DFT results

polar orthorhombic (Pca21) HfO2 with Y on 12.5% of the cation sites and compensating vacancies on 3.12% of the O sites, with the dopants filling adjacent cation planes in turn, normal to the polar phase's c axis, stress-free, Hf28Y4O62 cell, single domain, axis 1 the long one and 3 along the polarization as counted from fluorite | HSE06 (remark: not checked against measurements; a more distorted form of the stress-free polar phase is lower) | stiffness coefficient C44 86 GPa | stiffness coefficient C55 77 GPa | stiffness coefficient C66 108 GPa
Mn at the Rh(111)/3C-SiC(111) coincidence interface with Si-terminated SiC, most stable site, one solute atom per 0.75 nm², matched at 4:3 surface cells, rotated by 30°, SiC strained by 0.7% and 0.7% | r2SCAN (remark: an idealized interface, with no sites tried inside the SiC) | shortest Mn-Rh distance from the solute 2.64 angstrom | shortest Mn-C distance from the solute 2.68 angstrom | shortest Mn-Si distance from the solute 2.83 angstrom | Bader charge on the Mn solute atom 0.91 e | m_Hirshfeld of the Mn solute 3.80 μ_B | Voronoi atomic volume of segregated Mn 14.1 Å³
clean W(110), tetrakis(tert-butoxo)hafnium adsorbed on a full inhibitor layer of butanal (bound by butanal → C4H7O* + ½ H2; 4.0 per nm²), 1.48 nm² cell | r2SCAN+rVV10 | smallest adsorbate–inhibitor H–H separation 2.19 angstrom | height of the precursor Hf atom above the topmost heavy atom of the undisturbed layer 3.0 angstrom | net Bader charge of the adsorbed molecule 0.02 e
TaSi2 (tantalum disilicide) (P6222, no. 180), Cl interstitial defect | RPBE (remark: not checked against measurements; a host atom left its site as it relaxed) | defect formation energy relative to the lowest-energy Cl site at the Ta-rich limit where a native defect becomes spontaneous 4.60 eV | defect formation energy relative to the lowest-energy Cl site at the Si-rich limit where a native defect becomes spontaneous 3.94 eV | ΔE_f relative to the most stable Cl site (midpoint chemical potentials) 3.66 eV
oxygen vacancy in 2:3:1 amorphous In-Ga-Zn oxide (In:Ga:Zn cation ratio), mean over samples | r2SCAN + transition-state theory (remark: a learned potential made the glass; not checked against measurements) | log D (base 10, D in cm²/s) at 100 °C with E_F pinned at the CBM and trapping in the 0 charge state -22.1 | log D (base 10, D in cm²/s) at 200 °C with E_F pinned at the CBM and trapping in the 0 charge state -17.7 | log D (base 10, D in cm²/s) at 300 °C with E_F pinned at the CBM and trapping in the 0 charge state -14.9 | log D (base 10, D in cm²/s) at 400 °C with E_F pinned at the CBM and trapping in the 0 charge state -12.9
C-decorated bcc Mo(110)/fcc Cu(111) interface (7.8 C atoms per nm²), listed from the bottom up, matched at 11:14 surface cells, strained by up to 1.7%, each crystal's close-packed rows turned from the last one's by 4° | r2SCAN + Landauer transport (remark: this method missed its lab check on sharp joins of pure metals; an idealized interface; a lower structure may exist) | AR 1.20 fΩ m² | ⟨R⟩ for electrons impinging from the bottom Mo lead 58.4 % | mean electron reflectance for downward incidence from the upper Cu 57.0 % | Landauer conductance divided by cross-sectional area 0.4799 ×10¹⁵ S/m²
loss of one H from BHOC(CF3)(CHC(CF3)(O))* to form BOC(CF3)(CHC(CF3)(O))* and H* on iridium (111) | RPBE//rev-vdW-DF2 (remark: the barrier may be too low, as DFT didn't follow the whole path) | activation barrier relative to the adsorbed reactant 0.37 eV
cubic Sc2O3 (Ia-3), F on O's site next to interstitial H, charge 0 | r2SCAN (remark: such values missed their lab check, which had only other elements) | initial-state ΔBE(Sc 2p) vs. defect-free crystal (single atom at r = 0.5 Å from defect center) -0.06 eV | initial-state ΔBE(Sc 2p) vs. defect-free crystal (single atom at r = 3.3 Å from defect center) 0.02 eV | initial-state ΔBE(Sc 2p) vs. defect-free crystal (single atom at r = 3.4 Å from defect center) 0.27 eV | initial-state Sc 2p core-level binding-energy shift relative to the perfect crystal (single atom 3.6 Å from the defect center, lower value of the 2 inequivalent sites at that distance) 0.10 eV | initial-state Sc 2p core-level shift (CLS, binding-energy scale) from pristine bulk for one atom in the shell 3.6 Å from the defect center, higher in value of the shell's 2 site classes 0.24 eV | initial-state ΔBE(Sc 2p) vs. defect-free crystal (single atom at r = 3.7 Å from defect center) 0.22 eV
gas-phase dissociation WCpH2⁺ → WCpH + H⁺ | ωB97M-V//ωB97X-D3(BJ) (remark: not checked against measurements) | energy change on dissociation at 0 K 9.70 eV
wurtzite AlN with 16.7% Y on the cation sublattice, (0001) film at -2% biaxial strain, one quasi-random Al40Y8N48 cell, lowest unconstrained path found for polarization reversal in 48 formula units | PBEsol (remark: not checked against measurements) | activation barrier for ferroelectric switching 64.2 meV per formula unit
gaseous VCl3I, name: trichloroiodovanadium | PBE0-D3(BJ)//ωB97X-D3(BJ) (remark: not checked against measurements) | adiabatic ionization energy (AIE) 8.96 eV | adiabatic electron affinity 4.00 eV
GaCl3 adsorbed on bare Ru(0001), coverage 0.99 per nm², intact | rev-vdW-DF2 (remark: the same calculation in r2SCAN+rVV10 missed its lab check; counts from the monomer, though the vapour can be largely dimers; at best metastable, as a reacted form is lower in r2SCAN+rVV10) | ΔE_ads (negative means binding) -2.34 eV
C2H4 adsorbed on Rh(111) precovered with 6.0 CH3C per nm², 1.01 nm² cell | RPBE//rev-vdW-DF2 (remark: the same calculation in rev-vdW-DF2 missed its lab check on clean surfaces) | binding energy to the surface (negative if bound) 0.21 eV | E_ads − E_ads(clean surface), positive if weaker 0.72 eV
a (100) superlattice of rutile TiO2 and HfO2, 3 and 1 cation planes in turn, stress-free, space group P2, the ideal rutile cell's axes, single domain at 0 K and fixed strain | r2SCAN+rVV10 with PBEsol's Born charges and ε∞ (remark: this method missed its lab check; the cell is polar, so this may be a frozen ferroelectric's response; undoped rutile TiO2 comes out much too soft) | ε_r (E ⊥ layers, between ±1 MV/cm) 66.8 | induced polarization P_ind (1 MV/cm, E ⊥ layers) 5.82 μC cm⁻² | stored energy density ∫E dP from 0 to 1 MV/cm normal to the layers 2.89 J/cm³
pristine (0001) facet of α-phase Al2O3, C atom (bonded to 3 H and C; 2.5 Å above the adsorbate-free surface's top heavy atom; one of 2 alike) of intact adsorbed AlEt3, coverage 0.73 per nm² | PBEsol ΔSCF on r2SCAN+rVV10 geometries (remark: its lab check passed, but had no case like this; at best metastable, as a reacted form is lower) | C 1s core ionization energy (relative to the vacuum level of the surface with no adsorbate, calibrated using one experimental peak) 290.16 eV
La,Al-codoped t-ZrO2 (P42/nmc) with 6.25% La and 6.25% Al on the cation sublattice and 3.12% of O sites vacant for charge compensation, stress-free, one quasi-random Zr28La2Al2O62 cell | HSE06 on r2SCAN+rVV10 geometries (remark: the same calculation in r2SCAN+rVV10 missed its lab check; the polar phase is strongly distorted; the tetragonal cell is distorted, and is tetragonal only on average) | energy above the polar orthorhombic phase (Pca2_1) -45.7 meV per formula unit